Computed values

Compound  Space group  Functional  Mean atomic volume [Å³/atom]
Hf2TiN3  P63mc  DFT (r2SCAN)  11
MgZnTeSe  R3m  r2SCAN+rVV10  27